First-principles data

Task: estimate the DFT (r2SCAN) result for W substituting for Ru at the Σ3 (112)[1-10] symmetric tilt grain boundary in RuAl with the CsCl structure (solute at the Ru site with the most free volume, 1 atom per 0.87 nm²) (remark: not checked against measurements; the host has moments that may be an artifact).
Answer: segregation energy relative to a substitutional site in bulk RuAl (negative = favorable segregation) 0.14 eV